First-principles data

Ta₆Co₇ (R3̄m) (+2.25% shear deformation between [112̄0] and [11̄00]) was studied in DFT-PBEsol, where its mean distance to the nearest neighbour equals 2.483 Å, its shortest distance from Ta to its first shell of neighbours equals 2.591 Å and its longest distance from Ta to its first shell of neighbours equals 3.130 Å. WMoS3Se (P3m1) (-3.6% uniaxial strain along [0001], other dimensions held) was studied in PBE+D3(BJ), where its mean distance to the nearest neighbour equals 2.420 Å, its shortest distance from W to its first shell of neighbours equals 2.401 Å and its longest distance from W to its first shell of neighbours equals 2.521 Å.